DFT results

Task: estimate the PBE+D3(BJ) result for LaAlTe$_3$ (space group #156).
Answer: hole mass (harmonic mean over directions) 0.527 m_e, shear modulus (Hill average) 13.80 GPa, Young's modulus (Hill average) 35.80 GPa, elastic constant C11 52.77 GPa and elastic constant C12 21.82 GPa

Task: estimate the DFT (LDA) result for BaMgSe2 (space group R-3m).
Answer: hole mass (harmonic mean over directions) 0.334 m_e

Task: estimate the DFT (LDA) result for MgSnS$_2$ (space group #129).
Answer: hole mass (harmonic mean over directions) 1.069 m_e

Q: What does DFT (PBE) give for Ba$_2$ZrPbO$_6$ (space group #123) (on the lattice of Ba2TiPbO6) (remark: doubtful)?
A: The hole mass (harmonic mean over directions) is 0.581 m_e.

Q: What does DFT (PBE) give for an ultrathin sheet of HfZrSe$_4$ (+1% biaxial strain in its plane)?
A: The hole mass (harmonic mean over directions) is 0.176 m_e.

Q: What does DFT (LDA) give for Ti2Si3C5 (space group R3m)?
A: The hole mass (harmonic mean over directions) is 0.771 m_e.

Q: What does PBE+D3 give for Zn$_2$Ge$_2$AsP$_3$ (space group #5) (at 3 GPa)?
A: The hole mass (harmonic mean over directions) is 0.191 m_e.

Task: estimate the PBE+D3(BJ) result for Zn2SSe (space group P3m1) (-0.5% biaxial strain in the (0001) plane).
Answer: hole mass (harmonic mean over directions) 0.347 m_e, energy relative to the unstrained cell 0.192 meV/atom and mean in-plane stress, positive in tension -0.793 GPa

Q: What does DFT (LDA) give for antifluorite Mg2Ge (space group Fm-3m)?
A: The hole mass (harmonic mean over directions) is 0.163 m_e.
Experiment gives Mg2Ge (Fm-3m) a hole mass of 0.31 m_e (CaF2 type, two degenerate upper valence bands, single value).

Q: What does DFT (LDA) give for a sheet of SnPbSSe (+0.75% biaxial strain in its plane)?
A: The hole mass (harmonic mean over directions) is 0.176 m_e, the energy relative to the unstrained cell is 1.123 meV/atom and the mean in-plane stress, positive in tension is 0.648 N/m.

Task: estimate the DFT (r2SCAN) result for In$_3$AlN$_4$ (space group #6) (+1.5% biaxial strain in the (100) plane, other dimensions held).
Answer: hole mass (harmonic mean over directions) 0.256 m_e, energy relative to the unstrained cell 6.554 meV/atom and mean in-plane stress, positive in tension 5.108 GPa

Q: What does DFT (PBE) give for Mg3CdZn2Te6 (space group Pm)?
A: The hole mass (harmonic mean over directions) is 0.276 m_e.

Task: estimate the DFT (r2SCAN) result for Ba$_3$SrZr$_2$Hf$_2$O$_{12}$ (space group #107) (remark: doubtful).
Answer: hole mass (harmonic mean over directions) 1.283 m_e

Task: estimate the RPBE result for Li$_2$MnF$_6$ (space group #136).
Answer: hole mass (harmonic mean over directions) 6.055 m_e and largest spin moment on one atom 2.645 μB

Task: estimate the DFT (PBE) result for NaLuO2 (space group R-3m) (remark: doubtful).
Answer: hole mass (harmonic mean over directions) 0.969 m_e

Task: estimate the GFN1-xTB (tight binding) result for ZrS$_2$ (space group #14) (+0.8% biaxial strain in the (010) plane).
Answer: hole mass (harmonic mean over directions) 0.755 m_e, energy relative to the unstrained cell 0.669 meV/atom and mean in-plane stress, positive in tension 0.644 GPa